First-principles data

r2SCAN meta-GGA predicts that Ba₇Ca₂ (space group P3̄1m) has a G-modulus of 4.5 GPa, a Young's modulus of 11.6 GPa, a Poisson ratio of 0.29, a volumetric mass density of 3.07 g cm⁻³, a bulk modulus −V(∂P/∂V) of 9.3 GPa and a universal anisotropy index A^U of 8.4.
r2SCAN+rVV10 gives CH₂N₅Rb (space group Pnma) an average volume per atom of 12.2 Å^3/atom.
r2SCAN meta-GGA predicts that Ag₃Au₂In (space group C2/c) has an Ag 4d PDOS per atom integrated over occupied states of 9.8, an EF-referenced center of mass of the occupied Ag 4d partial DOS of -4.92 eV, an Au 5d PDOS per atom integrated over occupied states of 9.7, an EF-referenced center of mass of the occupied Au 5d partial DOS of -4.42 eV, an In 5s PDOS per atom integrated over occupied states of 1.4 and an EF-referenced center of mass of the occupied In 5s partial DOS of -5.81 eV.
r2SCAN meta-GGA gives BaLa₅S₈ (space group I4̄) an interband part of Im ε(ω) at a photon energy of 3 eV of 1.6 and an interband part of Im ε(ω) at a photon energy of 5 eV of 8.5.
r2SCAN meta-GGA predicts that PtRu₂Y₄ (space group R3̄m) has a hyperbolic bandwidth of 0.00 eV and a ⟨ε2^inter⟩ (800–2500 nm) of 43.
r2SCAN+rVV10 predicts that Br₅ClCs₂Tc (space group I4mm) has an avg. spin mag. moment per Tc (own + induced) of 3 μB.
r2SCAN meta-GGA predicts that Ge₂La₅Ru (space group Pbam) has a lightness (L*) of 76, an a* (CIELAB colour) of 1, a CIELAB yellow-blue coordinate b* of 0.00 and a C* of 1.
HSE06 hybrid DFT predicts that Dy₄S₄Te₃ (space group C2/m) (remark: 4f levels left out) has a calculated E_gap of 2.07 eV.